Simulation summary

* CuAlTe2 in I-42d, (110) surface: r²SCAN+rVV10 E_ads of H2O (this calculation's functional) -1.22 eV
* rhombohedral MnO3Zn(0001) slab in No. 148: r²SCAN+rVV10 E_ads of H2O (this calculation's functional) -0.92 eV
* Ba2MgO3 in C2/c, (010) surface: r2SCAN meta-GGA E_ads of H2O (this calculation's functional) -1.13 eV
* tetragonal AsCuIn2Te2(100) slab in No. 119: r²SCAN+rVV10 E_ads of H2O (this calculation's functional) -1.06 eV